amorphous hydrogenated silicon carbonitride (a-SiCN:H) containing 21 at.% hydrogen (Si46N32C26H28 model), reaction Si-H + NH3 → Si-NH2 + H2 of one molecule with one Si-H bond, for cleavage of one typical Si–H bond of length 1.47 Å, Si center bound to 1 H, 2 N and 1 C, departing H bound to 1 Si by r²SCAN+rVV10 (remark: the glass is a bond-switching model; this glass's gap and easiest reactions may be those of defects; the highest of 2 saddles) → calculated HOMO–LUMO gap of the transition-state cell at Γ 2.76 eV
the gas-phase dissociative ionization e⁻ + AlMe(OH)2 → AlMe(OH)⁺ + OH + 2 e⁻ by CCSD(T)//ωB97X-D3(BJ) (remark: not checked against measurements) → thermochemical onset at 0 K 12.19 eV
amorphous InGaZnO4 surface with an OH density of 6.9 nm⁻², reaction O-H* + Hf(NMe2)4 → O-Hf(NMe2)3* + HNMe2 (Hf(NMe2)4 = tetrakis(dimethylamido)hafnium) at a full inhibitor layer of (dimethylamino)trimethylsilane (bound by SiMe3(NMe2) + H* → SiC3H9* + C2H7N; 3.4 per nm²), less one molecule per cell,, 1.16 nm² surface unit cell, gas-phase pressure of 10 Pa by transition-state theory on r²SCAN+rVV10 (remark: not checked against measurements; one patch of a glass that a learned potential made; the slab has a lower form; with estimated vibrations) → log10 of the net rate per site in s⁻¹ at 150 °C, ignoring competing reactions -9.3, log10 of the net rate per site in s⁻¹ at 250 °C, ignoring competing reactions -8.8, log10 of the net rate per site in s⁻¹ at 350 °C, ignoring competing reactions -8.4
surface reaction CH3C(CH2)CH2_ads → CH3C(CH)CH2_ads + H_ads on single-crystal Mo(321) by rev-vdW-DF2 (remark: this method missed its lab check) → activation energy (E_a) relative to the adsorbed reactant state 0.84 eV
aluminum nitride (AlN) (P63mc, #186), ordered alloy with Si substituting for 1 of 8 N atoms, wurtzite, charge-neutral Al8N7Si supercell, space group P3m1, uniaxial tension along [0001], other stress components relaxed by HSE06 on r²SCAN geometries (remark: not checked against measurements; earlier instabilities weren't tested) → theoretical tensile strength (estimated at the strain of the r2SCAN stress peak) 25.2 GPa
Cl2 adsorption on Ge(100)-2×1 with a single Cl on each atom of every dimer, undissociated, 0.78 molecules/nm² by ωB97M-V//r²SCAN+rVV10 (remark: not checked against measurements; at best metastable, as a reacted form is lower in r2SCAN+rVV10) → adsorption energy (negative if bound) -0.18 eV
reaction Ni(CH2CHCH2)(Cp)* → Ni(CH2CHCH2)* + (Cp)* on Al/Ni-terminated NiAl(110) precovered with 12.8 Al per nm², supercell area of 0.94 nm² by harmonic transition-state theory on RPBE//rev-vdW-DF2 (remark: DFT didn't follow the whole path) → log10 of the forward rate constant in s⁻¹ at 200 °C 7.2, log10 of the forward rate constant in s⁻¹ at 300 °C 8.2, log10 of the forward rate constant in s⁻¹ at 400 °C 9.0, log10 of the reactive sticking coefficient at 300 °C -9.8
bare Pt(111), O atom (in ClMoO2; bonded to Mo) of the adsorbed product of the step MoO2Cl2 → MoO2Cl* + Cl*, coverage 0.94 per nm² by r²SCAN ΔSCF on r²SCAN+rVV10 geometries (remark: not checked against measurements; the program warned about the relaxation's electronic state; the product may have lower forms) → ΔBE(O 1s) vs. O bonded to Mo in MoO2Cl2(g) (adsorbate-free surface work function Φ added) -2.91 eV, O 1s initial-state shift vs. Mo-bound O in MoO2Cl2(g), adsorbate-free surface work function added -0.16 eV, screening term in ΔE_B(O 1s) relative to Mo-bound O in MoO2Cl2(g), with the adsorbate-free work function φ added to the Fermi-referenced E_B -2.75 eV
Ni5Al3 (Cmmm), antisite disorder, long-range order parameter 0.00, where 1 is ordered and 0 random by r²SCAN on PBEsol geometries (remark: a cell changed shape, which a film might not allow) → approximate percentage of the projected density of states at E_F on Al atoms 4 %, approximate percentage of the projected density of states at E_F on Ni atoms 96 %
Si(111), with one H on each top Si atom, surface Si atom (bonded to 3 Si, and to C of the adsorbate; 0.1 Å above the adsorbate-free surface's top heavy atom) beside reacted C2H4 (turned into C2H5 (with H from the slab, on Si)), coverage 0.87 per nm² by r²SCAN on r²SCAN+rVV10 geometries (remark: other products may be lower) → Bader charge on Si in the ground state 0.84 e, Q_Bader of Si (final state, incl. core-hole charge) -0.80 e
gaseous RuCpEt(CO)2, name: dicarbonyl(cyclopentadienyl)(ethyl)ruthenium by r²SCAN-D4//ωB97X-D3(BJ) (remark: not checked against measurements) → first vertical ionization energy 7.96 eV, first adiabatic ionization energy 7.68 eV, adiabatic electron affinity EA_ad 0.39 eV, vertical photodetachment energy of the anion 1.13 eV
the gas-phase dissociative electron attachment e⁻ + FeI(CO)3 → Fe(CO)3⁻ + I by PBE0-D3(BJ)//ωB97X-D3(BJ) (remark: not checked against measurements; a ground state's spin is unsure) → thermochemical onset at 0 K 0.92 eV